According to transition-state theory on r²SCAN+rVV10, a single Ir adatom at an A-type step on Ir(111) with 50% Mg in the edge row, at every other site (remark: this method missed its lab check on barriers; the adatom is metastable, as it's lower once it enters or rearranges the surface; the added element's arrangement is assumed) has a rate per path of hopping on the terrace (25 °C) of 31000 s⁻¹, a rate per path of hopping on the terrace (100 °C) of 1.2e+06 s⁻¹, a rate per path of hopping on the terrace (250 °C) of 7.9e+07 s⁻¹ and a rate per path of hopping on the terrace (400 °C) of 8.1e+08 s⁻¹.
According to transition-state theory on RPBE with r²SCAN+rVV10's prefactor, a single Cu adatom at an A step (with a square microfacet), with Ge in every second site of its edge, of Cu(111) (remark: the same calculation in r2SCAN+rVV10 missed its lab check on barriers; the added element's arrangement is assumed; only a scale, as the barrier is under 3 kT) has a rate per path of hopping on the terrace (25 °C) of 1e+11 s⁻¹, a rate per path of hopping on the terrace (100 °C) of 1.9e+11 s⁻¹, a rate per path of hopping on the terrace (250 °C) of 3.7e+11 s⁻¹ and a rate per path of hopping on the terrace (400 °C) of 5.4e+11 s⁻¹.